DFT results

crystal, system, theory, remark, size of its energy difference between the two domains [eV]
lanthanum replacing zirconium paired with a vacancy of oxygen at the 180-degree domain wall on (100) in polar orthorhombic (Pca21) ZrO₂, "reversed-tetragonal wall with registered polar layers, Q = +1, defect parts at (0, 0, 0) and (-0.25, -0.25, 0.25) in the non-polar parent's cell, O on a 3-fold site, one defect per 51 Å² of domain wall", HSE06 on r2SCAN+rVV10 geometries, "not checked against measurements; uncorrected for its images' field, which can attract the wall", 0.004
N in place of O at the 180° domain wall on (010) in polar orthorhombic (Pca21) HfO2, "with the tetragonal pattern kept and the polar layers in register, at -2% biaxial strain across the polar axis, charge -1, defect at (0.25, 0.75, 0.25) of the non-polar parent's cell, 3-fold O site, one defect per 52 Å² of wall", HSE06 on r2SCAN+rVV10 geometries, "not checked against measurements; uncorrected for its images' field, which can attract the wall", 0.001